First-principles data

* La2ScPd3Ga4 (#115): r2SCAN meta-GGA imaginary dielectric function ε_2 (interband only) at 3 eV 8.4, imaginary dielectric function ε_2 (interband only) at 5 eV 6.5
* Eu2GeSe4 (#4): r²SCAN+rVV10 E_VBM − E_VBM(opposite spin) 1.81 eV, opposite-spin conduction band edge above the CBM 0.14 eV
* Er3Ni6Ga2 (#229): r2SCAN meta-GGA d_NN(Ni–Ga) 2.44 angstrom, d_NN(Er–Ni) 2.72 angstrom
* Ag2MnInS4 (#82): r2SCAN meta-GGA average volume per atom 23 Å3/atom
* L1₀-ordered AgAu: r2SCAN meta-GGA smallest silver–silver separation d_min 2.89 angstrom, smallest gold–gold separation d_min 2.89 angstrom
* ordered Sc2BiSb0.5As0.5 (#10): r²SCAN+rVV10 compression modulus 74 GPa
* In2HfI6 (#148): r²SCAN+rVV10 average Bader volume of In 32.6 Å3, average Bader volume of Hf 14.1 Å3, average Bader volume of I 46.4 Å3
* Y2Ir (Pnma): r2SCAN meta-GGA Fermi-level density of states 1.00 per eV per atom
* PdCuSn (#107): r2SCAN meta-GGA imaginary dielectric function ε_2 (interband only) at 3 eV 9.3, imaginary dielectric function ε_2 (interband only) at 5 eV 8.2
* CaCu3Al2 (Cmmm): r2SCAN meta-GGA ρλ figure of merit along the worst transport axis 13.9 ×10⁻¹⁶ Ω m²
* C8H6FNO (P21): r²SCAN+rVV10 elastic stiffness constant C11 16.4 GPa, elastic stiffness constant C12 10.1 GPa, elastic stiffness constant C13 13.1 GPa, elastic stiffness constant C22 19.8 GPa, elastic stiffness constant C23 13.2 GPa, elastic stiffness constant C33 26.3 GPa
* Na2Hf2ZrS6 (#12): r2SCAN meta-GGA λ_dip (reflectance) 710 nm, reflectance at the dip 7 %
* CrZr2Se4 (C2/m): r2SCAN meta-GGA E_form -1.3 eV/atom
* CrTi3S6 (#148): r2SCAN meta-GGA compression modulus 65 GPa
* Ac2TeSe2 (#164): HSE06 hybrid DFT theoretical band gap E_g 2.6 eV
* Ta5Nb2Mn (Pbam): r2SCAN meta-GGA average volume per atom 17 Å3/atom
* La3NbSb5 (#193): r²SCAN+rVV10 λ_dip (reflectance) 480 nm, reflectance at the dip 43 %
* Fe3Ir4 (#139): r2SCAN meta-GGA occupation n_3d per Fe atom 6.6, E_F-referenced center of mass of the occupied Fe 3d partial DOS -3.25 eV, occupation n_5d per Ir atom 8.0, E_F-referenced center of mass of the occupied Ir 5d partial DOS -3.51 eV
* Sc4Pd7Ge6 (#229): r2SCAN meta-GGA Sc 3d partial density of states at the Fermi level per eV per Sc atom 0.86, Pd 4d partial density of states at the Fermi level per eV per Pd atom 0.37, Ge 4s partial density of states at the Fermi level per eV per Ge atom 0.056, Ge 4p partial density of states at the Fermi level per eV per Ge atom 0.42
* AgRuF5 (#15): r²SCAN shifted to the HSE06 gap theoretical excess of the optical onset over the energy gap 0.19 eV, direct-transition absorption onset at α = 10 × 10⁴ cm⁻¹ 2.83 eV, linear absorption coefficient (direct transitions, 589 nm) 0.00 per μm, ideal solar cell efficiency η (thickness L = 0.5 μm, direct absorption) 13.1 %
* AuIn7 (#225): r2SCAN meta-GGA CIELAB lightness L* 96, redness (a*) -1, CIELAB yellow-blue coordinate b* 0.00, C*_ab 1
* YMoMnSi2 (#119): r2SCAN meta-GGA magnetization M 0.6 μB per atom
* C18H16FN (#2): HSE06 hybrid DFT theoretical band gap E_g 4.1 eV
* CdSbS2Br (#12): r2SCAN meta-GGA V_zz at the Sb nucleus -23.4 ×10²¹ V/m², EFG asymmetry parameter η at the Sb site 0.09, Sb quadrupolar coupling magnitude 308 MHz, maximum antimony nuclear quadrupole resonance (NQR) frequency 92.2 MHz, V_zz at the Br nucleus -15.8 ×10²¹ V/m², EFG asymmetry parameter η at the Br site 0.08
* NiCu2Al3 (#123): r2SCAN meta-GGA shear modulus 66.5 GPa, modulus of elasticity 174 GPa, transverse contraction ratio 0.31, ρ 5.92 g/cm³, bulk modulus 150 GPa, Ranganathan–Ostoja-Starzewski anisotropy index 3.1
* VRh6Pt5 (Cmmm): r2SCAN meta-GGA CIELAB lightness L* 91, redness (a*) 0.00, CIELAB yellow-blue coordinate b* 2, C*_ab 2
* Co3V(PO4)4 (#6): r²SCAN+U occupation n_3d per Co atom 6.9, occupied Co 3d band centre relative to the VBM -4.52 eV, occupation n_3d per V atom 2.9, occupied V 3d band centre relative to the VBM -3.62 eV, occupation n_3p per P atom 1.0, occupied P 3p band centre relative to the VBM -6.13 eV
* Y2BiH3 (#12): r2SCAN meta-GGA m_h at 7° to [100] 0.17 m_0, valence-band hole effective mass at an angle of 7° to the reciprocal axis c* 0.23 m_0, m_h* (∥ b) 0.51 m_0
* MnNi2PtN (#123): r2SCAN meta-GGA Fermi-level DOS including spin-orbit effects 0.71 per eV per atom, cohesive energy with SOC 4.76 eV/atom
* Cs2Ga2P2S9 (#31): r²SCAN+rVV10 average Bader volume of Cs 38.1 Å3, average Bader volume of Ga 12.5 Å3, average Bader volume of P 10.2 Å3, average Bader volume of S 32.6 Å3
* Mg2Cu3In3 (#193): r2SCAN meta-GGA width of the hyperbolic region 0.00 eV, average interband ε₂ between 800 and 2500 nm 50
* Ti3Mn2Rh (#123): r2SCAN meta-GGA ρλ figure of merit along the worst transport axis 24.5 ×10⁻¹⁶ Ω m², transport spin polarization -19 %